1. bare W(110), surface W atom (bonded to 10 W, and to 2 Cl of the adsorbate; 0.1 Å above the adsorbate-free surface's top heavy atom) beside the adsorbed product of the step TiCl2* → TiCl* + Cl* (earlier: TiCl4 dissociates at its bond to Cl, then the fragment gives Cl to the face), coverage 0.88 per nm²: r²SCAN on r²SCAN+rVV10 geometries (remark: the product may have lower forms) Bader charge of W (ground state) 0.23 e, Bader charge of W (with the core hole, counting its charge) -0.30 e